Computed values

| compound | space group | method | result |
|---|---|---|---|
| K2BaTe2 | P-3m1 | r2SCAN+rVV10 | crystal density 3.64 g/cm³; energy above the lowest-energy combination of other phases 47 meV atom⁻¹; cohesive energy (E_coh) 3.34 eV atom⁻¹ |
| AgBS2 | #122 | DFT (r2SCAN) | volume 16.1 A^3/atom |
| Nb3NiSi2 | #139 | DFT (r2SCAN) | crystal density 7.24 g/cm³; energy above the lowest-energy combination of other phases 103 meV atom⁻¹; cohesive energy (E_coh) 6.16 eV atom⁻¹; N(EF) 0.52 per eV per atom |
| CrVSiO4F | C2/c | DFT (r2SCAN) | heat of formation -2.67 eV atom⁻¹ |